Task: estimate the r2SCAN meta-GGA result for CsK2InCl6 [R3, No. 146] ((0001) plane strained biaxially by -1%).
Answer: average volume per atom 34.4 Å³ per atom

Task: estimate the SG4 result for CuCd [Pnma].
Answer: average volume per atom 15.6 Å³ per atom

Q: What does HSE06 hybrid DFT give for GaGe2Sb [I-42d, No. 122]?
A: The average volume per atom is 26.2 Å³ per atom.

Task: estimate the MS-B86bl result for LaRu2SiAs [I4mm] (-1% biaxial strain in the (001) plane).
Answer: average volume per atom 17.8 Å³ per atom